## LaNiSi (I4₁md, no. 109)
r²SCAN results
mass density: 6.12 g/cm³
energy relative to competing phases: 25 meV atom⁻¹
energy of cohesion: 5.15 eV/atom
density of states at the Fermi level: 0.79 per eV per atom

## double perovskite Ca2FeWO6 (P21/c)
r²SCAN+U results
mass density: 5.85 g/cm³
energy relative to competing phases: -13 meV atom⁻¹

## B2 ScMg (Pm3̄m, no. 221)
r²SCAN results
mass density: 2.47 g/cm³
energy relative to competing phases: -4 meV atom⁻¹
energy of cohesion: 2.91 eV/atom
density of states at the Fermi level: 1.15 per eV per atom

## Ag₂MoTe₄O₁₂ (C2/c, no. 15)
r²SCAN results
mass density: 5.96 g/cm³
energy relative to competing phases: -5 meV atom⁻¹
energy of cohesion: 4.03 eV/atom

## SrIr₄Si₃ (P4/mmm, no. 123)
r²SCAN results
mass density: 11.78 g/cm³
energy relative to competing phases: 28 meV atom⁻¹
energy of cohesion: 6.34 eV/atom
density of states at the Fermi level: 0.35 per eV per atom

## ZrTi₂Al₅ (I4/mmm, no. 139)
r²SCAN results
mass density: 4.02 g/cm³
energy relative to competing phases: 7 meV atom⁻¹
energy of cohesion: 4.64 eV/atom
density of states at the Fermi level: 0.52 per eV per atom

## Bi₃In₂Se₇I (Pnma, no. 62)
r²SCAN+rVV10 results
mass density: 6.78 g/cm³
energy relative to competing phases: -6 meV atom⁻¹
energy of cohesion: 3.11 eV/atom

## ScS (P6₃/mmc, no. 194)
r²SCAN results
mass density: 3.55 g/cm³
energy relative to competing phases: 60 meV atom⁻¹
energy of cohesion: 5.55 eV/atom
density of states at the Fermi level: 0.54 per eV per atom
measured: ScS (NaCl type, Fm-3m): density 3.66 g/cm³ (298 K)

## Mg₃RuO₆ (R3̄, no. 148)
r²SCAN results
mass density: 4.20 g/cm³
energy relative to competing phases: 59 meV atom⁻¹
energy of cohesion: 4.96 eV/atom
density of states at the Fermi level: 0.31 per eV per atom

## Ti₃Mo₃B₄ (Amm2, no. 38)
r²SCAN results
mass density: 6.94 g/cm³
energy relative to competing phases: 8 meV atom⁻¹
energy of cohesion: 6.29 eV/atom
density of states at the Fermi level: 0.27 per eV per atom

## MnSiF₆ (R3̄, no. 148)
r²SCAN+U results
mass density: 3.43 g/cm³
energy relative to competing phases: -54 meV atom⁻¹

## MgCd₂S₃ (Cmc2₁, no. 36)
r²SCAN results
mass density: 3.91 g/cm³
energy relative to competing phases: 8 meV atom⁻¹
energy of cohesion: 3.21 eV/atom

## Cu₃MgV₄O₁₄ (P1, no. 1)
r²SCAN+U results
mass density: 3.63 g/cm³
energy relative to competing phases: 3 meV atom⁻¹

## Ti₂Cu₃ (P4/nmm, no. 129)
GGA-PBEsol results
mass density: 7.15 g/cm³
energy relative to competing phases: 1 meV atom⁻¹
density of states at the Fermi level: 0.39 per eV per atom

## tetragonal spinel CdMn₂O₄
r²SCAN results
mass density: 5.70 g/cm³
energy relative to competing phases: -17 meV atom⁻¹
energy of cohesion: 4.57 eV/atom

## SrCr₁₀O₁₅ (Cmce, no. 64)
r²SCAN results
mass density: 5.23 g/cm³
energy relative to competing phases: 61 meV atom⁻¹
energy of cohesion: 5.43 eV/atom
density of states at the Fermi level: 0.29 per eV per atom